Q: What does ωB97X-D3(BJ) give for gaseous RhCl(NH2)⁺ (triplet, cation of: amidochlororhodium)?
A: The rhodium–chlorine distance is 2.158 Å, the rhodium–nitrogen distance is 1.826 Å and the bond angle ∠(Cl–Rh–N) is 102 deg.

Q: What does ωB97X-D3(BJ) give for the gas-phase insertion transition state [RhCl(PF3)2···SiH2]‡ leading to Rh(SiH2Cl)(PF3)2 (reaction path with spin multiplicity 1)?
A: The r_Rh–Cl (breaking bond) is 2.60 Å, the breaking-bond Rh-Cl MBO is 0.33, the length of the forming Rh–Si bond is 2.46 Å, the Rh–Si Mayer bond order (forming bond) is 0.52, the length of the forming Si–Cl bond is 2.19 Å and the Si–Cl Mayer bond order (forming bond) is 0.89.

Task: estimate the ωB97X-D3(BJ) result for an intermediate in the gas-phase exchange of ligands between RhCl3 and AlI3 to give RhCl2I and AlClI2 (2S+1 = 1, both reactant-side and product-side bonds present).
Answer: Rh-Cl bond length (bond that breaks during the reaction) 2.48 Å, Mayer bond order of the Rh–Cl bond broken in the reaction 0.48, Al-I bond length (bond that breaks during the reaction) 2.58 Å, Mayer bond order of the Al–I bond broken in the reaction 0.65, r_Rh–I (bond formed during the reaction) 2.51 Å and bond order (Mayer) of the Rh–I bond formed on going from reactants to products 1.00

Task: estimate the ωB97X-D3(BJ) result for the complex of RhH(PF3)2 with SiH3SiH2Cl formed when RhCl(PF3)2 and Si2H6 exchange ligands in the gas phase (spin multiplicity 1).
Answer: Rh-Cl bond length (bond that breaks during the reaction) 3.83 Å, Mayer bond order of the Rh–Cl bond broken in the reaction 0.02, Si-H bond length (bond that breaks during the reaction) 2.72 Å, Mayer bond order of the Si–H bond broken in the reaction 0.03, r_Rh–H (bond formed during the reaction) 1.59 Å and bond order (Mayer) of the Rh–H bond formed on going from reactants to products 0.79